crystal; case; method; remark; segregation energy from a substitutional site in bulk Mo (negative if bound) [eV]
Ti solute at the Σ9(221)[1-10] STGB in bcc Mo; most compressed Mo substitutional site, solute coverage 1/0.89 nm⁻²; r2SCAN meta-GGA; this method missed its lab check; 0.33